Simulation summary

Formula, Space group, Method, Result
KInO2, R-3m, GGA-PBEsol, ρ 4.567 g/cm3; avg. NN distance rNN 2.265 Å; lattice parameter along the a axis 3.342 Å; c 20.97 Å; mean bond length between the K site and its 2 nearest neighbours 2.393 Å
Ni2N, Pbcn, r²SCAN, ρ 7.769 g/cm3; avg. NN distance rNN 1.867 Å; lattice parameter along the a axis 4.184 Å; unit-cell parameter b 5.611 Å; c 4.785 Å; mean bond length between the Ni site and its 3 nearest neighbours 1.921 Å